First-principles data

interstitial H in amorphous In-Ga-Sn-O with an In:Ga:Sn atomic ratio of 4:1:1; r2SCAN (remark: a learned potential made the glass; not checked against measurements; the RPA puts such levels lower in energy; some of its traps are shallow in r2SCAN, and may ionise in a larger cell); standard deviation over samples of the +1/-1 transition level, between each charge's most stable site 0.23 eV
a Si dangling bond (backed by two O and one Si) near the interface of SiO2 on Si(111), 1.4 Å into the amorphous SiO2 from interface 1, total charge 0, reaction: Si-H → H in one of that atom's back bonds; r2SCAN + harmonic transition-state theory (remark: one path at one site in one model; only H's modes are counted; no tunnelling; the same calculation in HSE06 missed its lab check); forward H/D kinetic isotope effect at 125 °C 1.7; forward H/D kinetic isotope effect at 400 °C 1.5; ratio of reverse rate constants for H and D, k_r(H)/k_r(D), at 125 °C 1.4; ratio of reverse rate constants for H and D, k_r(H)/k_r(D), at 400 °C 1.4
wet-etch reaction in which NH₂O⁻(aq) breaks the Si-Si bond of silicon native oxide modeled as a SiH(OSiH₃)₂-SiH₃ cluster, 3 additional explicit H₂O, etchant at 1 mol L⁻¹, associative reaction path; LC-ωPBE-D3(BJ)/SMD//B3LYP-D4 (remark: this method missed its lab check); Gibbs free energy barrier at 25 °C (largest rise from the reactants or any preceding minimum) 43.5 kJ/mol; decadic logarithm of the Eyring–Polanyi rate per bond in s⁻¹ at 25 °C with etchant at 1 mol dm⁻³ 5.2
non-crystalline In–Ga–Zn oxide with [In]:[Ga]:[Zn] = 1:1:2, O atom (bonded to 2 Ga and 1 Zn; 2.65 Å from the defect) at an O vacancy with one H 3.1 Å away (charge -1; as H on metal; the missing O was bonded to 2 Ga and 1 Zn; the metals nearest to the vacant site are In at 1.8 Å, Zn at 2.1 Å, Ga at 2.7 Å, In at 3.0 Å and Ga at 3.1 Å); LAK on r2SCAN geometries (remark: such values missed their lab check; a learned potential made the glass; it may ionize in a larger cell; metals trap two of the electrons, and in HSE06 such forms are almost never as stable as charge +1); ¹⁷O quadrupolar coupling constant C_Q -3.47 MHz